Computed values

r²SCAN predicts that substitutional gallium (Ga_Hf) near the interface in an amorphous HfO2-on-InGaZn4O7 stack, both layers amorphous (within a-HfO2, 0.7 Å beyond interface 1, first shell of 5 O) (remark: one site in one model; a metastable level in HSE06; the glass itself may hold the carrier; involves a charge at which the stack's own anions bond to each other; the same calculation in HSE06 missed its lab check) has a transition level above valence band of amorphous InGaZn4O7 (+1/0) of 0.35 eV. HSE predicts that O_i near the a-Al2O3/a-InGaZn4O7 interface (4.3 Å into the amorphous InGaZn4O7 from interface 1, bonded to 1 Ga + 1 In + 2 Zn at charge 0, bonded to 2 Al + 1 In + 1 Zn at charge -2) (remark: one site in one model; the glass itself may hold the carrier; includes a wider rearrangement of the stack; the defect moves or rebonds away from this site; not converged with the cell's size; its depth differs with its charge; this method missed its lab check) has a transition level above valence band of amorphous InGaZn4O7 (0/-2) of 1.59 eV, a transition level below conduction band of amorphous InGaZn4O7 (0/-2) of 0.89 eV, a transition level above valence band of amorphous Al2O3 (0/-2) of 1.38 eV and a transition level below conduction band of amorphous Al2O3 (0/-2) of 4.06 eV.